* C16H18O2 [P21/c]: r2SCAN+rVV10 O-site V$_{zz}$ 17.3 ×10²¹ V/m², (V$_{xx}$ − V$_{yy}$)/V$_{zz}$ at the O site 0.69, unsigned quadrupole coupling constant (QCC) of O 10.7 MHz, maximum oxygen nuclear quadrupole resonance (NQR) frequency 2.98 MHz